Simulation summary

transition-state theory on rev-vdW-DF2//r²SCAN+rVV10 run on amorphous SiO2 with 4.1 OH per nm², reaction O-H* + Ru(EtCp)2 → O-Ru(EtCp)* + EtCpH (Ru(EtCp)2 = bis(ethylcyclopentadienyl)ruthenium) at a full inhibitor layer of 1,3-dimethylimidazol-2-ylidene (bound by IMe + H* → C5H9N2*; 0.7 per nm²), 1.45 nm² cell, gas at 10 Pa (remark: not checked against measurements; one patch of a glass that a learned potential made; the slab has a lower form; with estimated vibrations) finished: log10 k_des (k_des in s⁻¹) for the gaseous product at 250 °C = 4.7